First-principles data

Crystal	Case	Theory	Remark	Result
surface step N2H4* + O* → NH2NH* + OH* on the (10-11) face of ruthenium	-	harmonic transition-state theory on RPBE//rev-vdW-DF2	the barrier may be too low, as DFT didn't follow the whole path	200 °C forward rate constant per site at unit coverages, log10(k/s⁻¹) 6.7; 300 °C forward rate constant per site at unit coverages, log10(k/s⁻¹) 7.7; 400 °C forward rate constant per site at unit coverages, log10(k/s⁻¹) 8.4; log10 of the backward rate constant in site⁻¹ s⁻¹ at 300 °C and unit coverages 6.6
reaction Ti(N(CH3)2)4* → Ti(CH3NCH2)(N(CH3)2)3* + H* on Si-terminated C54-TiSi2(111) precovered with 17.6 Ti per nm²	1.82 nm² cell	harmonic transition-state theory on r2SCAN+rVV10//rev-vdW-DF2	the same calculation in rev-vdW-DF2 missed its lab check on clean surfaces' barriers; the program warned about an electronic state; the barrier may be too high, as the path starts above the reactants' lowest state; may be too fast, as any rise to the separated fragments isn't counted	log10 of the forward rate constant in s⁻¹ at 200 °C 9.2; log10 of the forward rate constant in s⁻¹ at 300 °C 9.7; log10 of the forward rate constant in s⁻¹ at 400 °C 10.0
MoO(C6H6)* → Mo(C6H6)* + O* on Mo(321)	-	harmonic transition-state theory on rev-vdW-DF2	this method missed its lab check on barriers; only an estimate, as no saddle converged	log10 of the forward rate constant in s⁻¹ at 200 °C 5.3; log10 of the forward rate constant in s⁻¹ at 300 °C 6.7; log10 of the forward rate constant in s⁻¹ at 400 °C 7.6; log10 of the backward rate constant in site⁻¹ s⁻¹ at 300 °C and unit coverages 8.6
SiHCl* → SiH* + Cl* on Rh(211)	-	harmonic transition-state theory on RPBE//rev-vdW-DF2	no saddle, as the path falls straight to the products	log10 of the forward rate constant in s⁻¹ at 200 °C 11.8; log10 of the forward rate constant in s⁻¹ at 300 °C 11.9; log10 of the forward rate constant in s⁻¹ at 400 °C 12.0; log10 of the backward rate constant in site⁻¹ s⁻¹ at 300 °C and unit coverages 1.4
reaction TiBr4* + AlI2* → AlBrI2* + TiBr3* on the Al-terminated Al3Ti(110) surface	-	harmonic transition-state theory on r2SCAN+rVV10//rev-vdW-DF2	the same calculation in rev-vdW-DF2 missed its lab check on barriers; may include the slab's own magnetism; the program warned about an electronic state; further bonds break past the saddle	200 °C forward rate constant per site at unit coverages, log10(k/s⁻¹) 9.8; 300 °C forward rate constant per site at unit coverages, log10(k/s⁻¹) 10.3; 400 °C forward rate constant per site at unit coverages, log10(k/s⁻¹) 10.7; log10 of the backward rate constant in site⁻¹ s⁻¹ at 300 °C and unit coverages 10.6
CH3NC(CH3)NCH2* → CH3NC(CH3)NCH* + H* on Ni(111)	-	harmonic transition-state theory on rev-vdW-DF2	this method missed its lab check on barriers	log10 of the forward rate constant in s⁻¹ at 200 °C 8.6; log10 of the forward rate constant in s⁻¹ at 300 °C 9.4; log10 of the forward rate constant in s⁻¹ at 400 °C 10.0; log10 of the backward rate constant in site⁻¹ s⁻¹ at 300 °C and unit coverages 7.6; log10 of the reactive sticking probability at 300 °C 0.0
surface reaction Ti(CH3)F3(a) → TiF3(a) + CH3(a) over Al-terminated TiAl(110) (γ phase)	-	harmonic transition-state theory on optB88-vdW//rev-vdW-DF2	the same calculation in rev-vdW-DF2 missed its lab check on barriers	log10 of the forward rate constant in s⁻¹ at 200 °C 3.1; log10 of the forward rate constant in s⁻¹ at 300 °C 5.0; log10 of the forward rate constant in s⁻¹ at 400 °C 6.3; log10 of the backward rate constant in site⁻¹ s⁻¹ at 300 °C and unit coverages 9.2
the reaction Pt(PF3)2* → Pt(PF3)* + PF3* on Si-terminated PtSi(011) (axes b < a < c)	-	harmonic transition-state theory on rev-vdW-DF2	this method missed its lab check on barriers	log10 of the forward rate constant in s⁻¹ at 200 °C 3.6; log10 of the forward rate constant in s⁻¹ at 300 °C 5.3; log10 of the forward rate constant in s⁻¹ at 400 °C 6.4; log10 of the backward rate constant in site⁻¹ s⁻¹ at 300 °C and unit coverages 11.0